DFT results

| formula | case | functional | remark | result |
|---|---|---|---|---|
| asymmetric 38.8° grain boundary (-8 -11 10)/(16 -5 -2) (Σ95) in CsCl-type NiAl | - | PBEsol + Landauer transport | the same calculation in r2SCAN missed its lab check on pure metals' clean boundaries; a form of nearly equal energy has another resistance | RA product 0.863 fΩ m²; electron reflection coefficient R (mean), (-8 -11 10) side incidence 49.1 %; electron reflection coefficient R (mean), (16 -5 -2) side incidence 45.3 %; area-normalized Landauer conductance 0.5474 ×10¹⁵ S/m² |
| amorphous Si3N4 film surface with NH2 and NH site densities of 4.3 and 4.3 nm⁻², respectively | reaction C6H5S* + H2O → PhSH + OH* at a full inhibitor layer of benzenethiol (bound by PhSH + NH2* → C6H5S* + NH3; 3.4 per nm²), 1.16 nm² cell | ωB97M-V//r2SCAN+rVV10 | r2SCAN+rVV10 missed its lab check on layers' densities and losses; its edge-sharing tetrahedra may be unusually reactive; one patch of a glass that a learned potential made; the slab has a lower form | barrier height measured from the adsorbed state 1.25 eV; transition-state energy relative to the separated reactants 1.00 eV; final-state energy with products adsorbed, relative to reactants at infinite separation -0.64 eV; ΔE_rxn (separated reactants → separated products) 0.05 eV; desorption energy E_des of the gas-phase product 0.70 eV |